First-principles data

Formula, System, Method, Remark, Result
amorphous HfO2/amorphous SiO2 heterostructure, "Ti on Hf's site (charge 0; 0.4 Å into the amorphous HfO2 from the interface; nearest its centre are Ti at 0.0 Å, O at 1.8 Å and O at 1.9 Å) in a stack", PBEsol on HSE06 geometries, atoms' shifts narrowly missed their lab check; one small model of the interface, initial-state Si 2p binding-energy shift caused by the defect (one atom 3.5 Å from the defect's centre) 0.02 eV; initial-state O 1s binding-energy shift caused by the defect (one atom 3.5 Å from the defect's centre) -0.02 eV; initial-state O 1s binding-energy shift caused by the defect (one atom 3.6 Å from the defect's centre) -0.03 eV
Ga2O3 in the amorphous phase, "Ga atom (neighbours O at 1.84, 1.87, 1.91 and 1.93 Å; nearest metal Ga at 2.94 Å; 1.76 Å from the defect) at an O vacancy (charge +1; the missing O was bonded to 3 Ga; nearest metals Ga at 1.7 Å, Ga at 1.8 Å, Ga at 2.1 Å, Ga at 3.1 Å and Ga at 3.1 Å)", DFT-r2SCAN, a learned potential made the glass; this form is never the stable one in HSE06, net s spin on the atom (in its PAW sphere) 0.014 electrons; net p spin on the atom (in its PAW sphere) 0.013 electrons; net d spin on the atom (in its PAW sphere) 0.007 electrons